DFT results

nickel digermanide(203) surface (P4/mbm, tetragonal), no spin by DFT (r2SCAN) => work function Φ 4.63 eV